Simulation summary

the cleavage of the Si–Cl bond in the Si(SiH3)3–Cl cluster model of halogen-etched silicon by HF2⁻ in aqueous solution (with 3 extra explicit water molecules and 1 M etchant, via an associative route) was studied in LC-ωPBE-D3(BJ)/SMD//B3LYP-D4 (remark: this method missed its lab check; no saddle was found, so a constrained structure stands in for it), where its ΔG‡(TS2) with respect to the separated reactants for Si–Cl bond scission at 25 °C equals 0.4 kJ/mol.
Within PBE0-D3(BJ)/SMD//B3LYP-D4, HF attack on a SiH2(GeH3)-GeH3 cluster representing SiGe with Si–Ge bond rupture in aqueous medium (with 6 extra explicit water molecules and 1 M etchant, via an associative route) (remark: this method missed its lab check; no saddle was found, so a constrained structure stands in for it) is found to have a ΔG‡(TS2) with respect to the separated reactants for Si–Ge bond scission at 25 °C of 98.3 kJ/mol.
the aqueous reaction Si(NH2)3-N(SiH3)2 + H3PO4 + H3O⁺ (Si–N cleavage, silicon nitride cluster model) (associative mechanism, 3 additional explicit waters, preformed etchant complex at 1 mol/L) was studied in r²SCAN-D4/SMD//B3LYP-D4 (remark: this method missed its lab check; in ωB97M-V/SMD it lies below a neighboring minimum, so is no barrier from that side), where its ΔG(separated reactants → TS2) at 25 °C (H transfer) equals -85.6 kJ/mol.
the aqueous cleavage of the Si-O bond of Si(C(CH3)3)(OH)2-OSiH3 (a cluster model of a low-k film or a silane's monolayer) by water (helped by H3PO4) (with 3 extra explicit water molecules and 1 M etchant, via an associative route) was studied in r²SCAN-D4/SMD//B3LYP-D4 (remark: this method missed its lab check; in ωB97M-V/SMD it lies below a neighboring minimum, so is no barrier from that side; a structure keeps a stray imaginary mode), where its ΔG_TS2 (Si-O breaking + H transfer, T = 25 °C, relative to the free reactants) equals 106.0 kJ/mol.
Within ωB97M-V/SMD//B3LYP-D4, H2O2-induced Ge–Si bond oxidation with F⁻ participation in aqueous medium for a cluster mimicking SiGe (GeH3-SiH3) (nonconcerted oxidation, 3 additional explicit H₂O, 1 M preformed etchant complex) (remark: this method missed its lab check; no saddle was found, so a constrained structure stands in for it) is found to have a ΔG‡(TS2) with respect to the separated reactants for Ge–Si bond scission at 25 °C of 55.8 kJ/mol.
the aqueous cleavage of the Ge-Si bond of GeH2-Si on an edge of a ten-atom cage cut from silicon and capped with H, as on a (100) face, with Si elsewhere (a cluster model of SiGe) by water (3 further explicit waters, in pure water, direct path with no adduct) was studied in ωB97M-V/SMD//B3LYP-D4 (remark: this method missed its lab check; in ωB97M-V/SMD it lies below a neighboring minimum, so is no barrier from that side), where its ΔG(separated reactants → TS2) at 25 °C (H transfer) equals 160.9 kJ/mol.
the aqueous cleavage of the Zr-O bond of Zr(OH)F2-OZr(OH)3 (a cluster model of ZrO2) by H2O2 (keeping its O-O bond) (3 further explicit waters, etchant at 1 mol/L, a path on which the metal first binds the new group) was studied in ωB97M-V/SMD//B3LYP-D4 (remark: this method missed its lab check; in ωB97M-V/SMD it lies below a neighboring minimum, so is no barrier from that side; includes the metal's uptake of water; the metal may hold too few waters; forms with a further bridge, which can be much lower, were left out), where its ΔG(separated reactants → TS2) at 25 °C (H transfer) equals -94.5 kJ/mol.
Within ωB97M-V/C-PCM//B3LYP-D4, H3PO4 attack on a Si(OH)F2-OSiH3 cluster representing SiO2 with Si–O bond rupture in aqueous medium (with 2 extra explicit water molecules and 1 M etchant, via an associative route) (remark: this method missed its lab check; in ωB97M-V/SMD it lies below a neighboring minimum, so is no barrier from that side) is found to have a ΔG(separated reactants → TS2) at 25 °C (H transfer) of 48.2 kJ/mol and a ΔG(TS3, Si–O cleavage) vs. separated reactants at 25 °C of 44.6 kJ/mol.
the aqueous cleavage of the Hf-N bond of Hf(NH2)3-NHHf(NH2)3 (a cluster model of a nitrogen-rich nitride of Hf) by H2O2 (keeping its O-O bond) (3 further explicit waters, etchant at 1 mol/L, a path on which the metal first binds the new group) was studied in PBE0-D3(BJ)/SMD//B3LYP-D4 (remark: this method missed its lab check; includes the metal's uptake of water; the metal may hold too few waters; forms with a further bridge, which can be much lower, were left out), where its ΔG(separated reactants → TS2) at 25 °C (H transfer) equals -397.3 kJ/mol.
Within r²SCAN-D4/SMD//B3LYP-D4, H3PO4-promoted aqueous hydrolysis of the Si-H bond of the native-oxide-on-silicon model cluster Si(OSiH3)(SiH3)2-H (with 3 extra explicit water molecules and 1 M etchant, via an associative route) (remark: this method missed its lab check; in ωB97M-V/SMD it lies below a neighboring minimum, so is no barrier from that side) is found to have a Gibbs energy ΔG at 25 °C of transition state 2 (2 hydrogen transfers) referenced to infinitely separated reactants of 74.0 kJ/mol.
Within DLPNO-CCSD(T)/CBS//B3LYP-D4 plus ωB97M-V/SMD solvation, neutral Si–N hydrolysis of SiF3-NHSiH3 (Si3N4 cluster model) in water (4 additional explicit water molecules, pure water, associative mechanism) (remark: this method missed its lab check; in ωB97M-V/SMD it lies below a neighboring minimum, so is no barrier from that side) is found to have a ΔG(separated reactants → TS2) at 25 °C (H transfer) of 21.5 kJ/mol.
Within ωB97M-V/SMD//B3LYP-D4, the aqueous cleavage of the Si-Si bond of SiH3-SiH3 (a cluster model of silicon) by F⁻ (with 1 more explicit water and 1 M etchant, adduct-forming associative path) (remark: this method missed its lab check; no saddle was found, so a constrained structure stands in for it; in ωB97M-V/SMD it lies below a neighboring minimum, so is no barrier from that side; with so few waters the separated reactants lie too high, so the etchant seems too reactive) is found to have a ΔG(TS2, Si–Si cleavage) vs. separated reactants at 25 °C of 37.6 kJ/mol.
HF attack on an In(OH)2(H2O)-NHIn(OH)2(H2O) cluster representing InN with In–N bond rupture in aqueous medium (3 additional explicit H₂O, etchant at 1 mol L⁻¹, path starting with binding of the new group at the metal center) was studied in PBE0-D3(BJ)/SMD//B3LYP-D4 (remark: this method missed its lab check; includes the metal's uptake of water; the metal may hold too few waters; forms with a further bridge, which can be much lower, were left out), where its ΔG_TS2 (In-N breaking + H transfer, T = 25 °C, relative to the free reactants) equals -0.1 kJ/mol and its ΔG(separated reactants → product complex) at 25 °C equals -64.2 kJ/mol.
Within r²SCAN-D4/SMD//B3LYP-D4, the aqueous cleavage of the Zr-O bond of Zr(OH)3-OSi(OH)3 (a cluster model of a silicate of Zr) by HF with H3O⁺ (3 further explicit waters, etchant at 1 mol/L, its parts already together, a path on which the metal first binds the new group) (remark: this method missed its lab check; includes the metal's uptake of water; the metal may hold too few waters; forms with a further bridge, which can be much lower, were left out) is found to have a Gibbs energy ΔG at 25 °C of transition state 2 (3 hydrogen transfers) referenced to infinitely separated reactants of -83.0 kJ/mol and a ΔG(TS3, Zr–O cleavage) vs. separated reactants at 25 °C of -59.2 kJ/mol.
HBr attack on a MoO2(OH)-OMoO2OH cluster representing MoO3 with Mo–O bond rupture in aqueous medium (3 additional explicit water molecules, 1 M preassociated etchant, incoming ligand binds to the metal first) was studied in PBE0-D3(BJ)/SMD//B3LYP-D4 (remark: this method missed its lab check; the vibrations don't confirm a saddle; includes the metal's uptake of water; the metal may hold too few waters; forms with a further bridge, which can be much lower, were left out), where its ΔG‡(TS2) with respect to the separated reactants for Mo–O bond scission at 25 °C equals 55.9 kJ/mol.
Within r²SCAN-D4/SMD//B3LYP-D4, the aqueous cleavage of the Ge-O bond of Ge(GeH3)3-OH (a cluster model of germanium) by F⁻ (with 3 extra explicit water molecules and 1 M etchant, via an associative route) (remark: this method missed its lab check; in ωB97M-V/SMD it lies below a neighboring minimum, so is no barrier from that side) is found to have a ΔG_TS2 (Ge-O breaking + H transfer, T = 25 °C, relative to the free reactants) of 66.3 kJ/mol.
Within ωB97M-V/C-PCM//B3LYP-D4, the aqueous cleavage of the In-O bond of InF2(H2O)-OIn(OH)2(H2O) (a cluster model of In2O3) by HF with H3O⁺ (3 further explicit waters, etchant at 1 mol/L, its parts already together, a path on which the metal first binds the new group) (remark: this method missed its lab check; includes the metal's uptake of water; the metal may hold too few waters; forms with a further bridge, which can be much lower, were left out) is found to have a ΔG‡(TS2) with respect to the separated reactants for In–O bond scission at 25 °C of -144.3 kJ/mol and a ΔG(separated reactants → product complex) at 25 °C of -159.6 kJ/mol.
Within PBE0-D3(BJ)/SMD//B3LYP-D4, the aqueous etch step in which H2O cleaves the Ge-Ge bond of Ge(GeH3)2(OH)-GeH3 (cluster model of Ge) with assistance from H3PO4 (3 extra explicit H2O, [etchant] = 1 M, direct route, no adduct) (remark: this method missed its lab check; in ωB97M-V/SMD it lies below a neighboring minimum, so is no barrier from that side) is found to have a Gibbs energy ΔG at 25 °C of transition state 2 (3 hydrogen transfers) referenced to infinitely separated reactants of 131.8 kJ/mol.
Within ωB97M-V/SMD//B3LYP-D4, the reaction of the F⁻ anion with Y(OH)F(H2O)–OY(OH)2(H2O) (model compound for Y2O3) that cleaves the Y–O linkage in water (3 additional explicit H₂O, etchant at 1 mol L⁻¹, path starting with binding of the new group at the metal center) (remark: this method missed its lab check; in ωB97M-V/SMD it lies below a neighboring minimum, so is no barrier from that side; includes the metal's uptake of water; the metal may hold too few waters; forms with a further bridge, which can be much lower, were left out) is found to have a ΔG_TS2 (Y-O breaking + H transfer, T = 25 °C, relative to the free reactants) of -54.9 kJ/mol.
Within r²SCAN-D4/SMD//B3LYP-D4, the oxidation of the Si–Si bond in the silicon cluster model SiHF2-SiH3 by ClO⁻ in aqueous solution (reactants plus 3 explicit H2O, etchant conc. 1 M, multistep oxidative route) (remark: this method missed its lab check; no saddle was found, so a constrained structure stands in for it) is found to have a ΔG of TS2 relative to the separated reactants (Si–O formation and Si–O cleavage, 25 °C) of 32.5 kJ/mol.
Within PBE0-D3(BJ)/SMD//B3LYP-D4, the aqueous oxidation of the Si-Ge bond of SiH(OH)2-GeH3 (a cluster model of SiGe) by H2O2 with F⁻ (3 further explicit waters, etchant at 1 mol/L, its parts already together, multistep oxidation) (remark: this method missed its lab check; in ωB97M-V/SMD it lies below a neighboring minimum, so is no barrier from that side) is found to have a ΔG‡(TS2) with respect to the separated reactants for Si–Ge bond scission at 25 °C of 21.2 kJ/mol.
Within ωB97M-V/C-PCM//B3LYP-D4, Al–N oxidation by Br2(aq) in AlN modeled as the Al(OH)2(H2O)-NH2 cluster (reactants plus 3 explicit H2O, etchant conc. 1 M, multistep oxidative route) (remark: this method missed its lab check; no saddle was found, so a constrained structure stands in for it; includes the metal's uptake of water; the metal may hold too few waters) is found to have a ΔG(TS2, Br–Br cleavage) vs. separated reactants at 25 °C of 15.7 kJ/mol.
Si–N bond cleavage in Si(NH2)2(OH)-NH2 (silicon nitride cluster model) via acid hydrolysis with aqueous H3O⁺ (with 3 extra explicit water molecules and 1 M etchant, via an associative route) was studied in LC-ωPBE-D3(BJ)/SMD//B3LYP-D4 (remark: this method missed its lab check; in ωB97M-V/SMD it lies below a neighboring minimum, so is no barrier from that side), where its ΔG(separated reactants → TS2) at 25 °C (H transfer) equals -12.3 kJ/mol and its Gibbs free energy of TS3 (2 H transfers) relative to the separated reactants at 25 °C equals -9.7 kJ/mol.
Within PBE0-D3(BJ)/SMD//B3LYP-D4, Si–H bond scission by OH⁻(aq) in the SiGe model cluster SiH(GeH3)F–H (with 3 extra explicit water molecules and 1 M etchant, via an associative route) (remark: this method missed its lab check; no saddle was found, so a constrained structure stands in for it) is found to have a ΔG‡(TS2) with respect to the separated reactants for Si–H bond scission at 25 °C of 18.9 kJ/mol.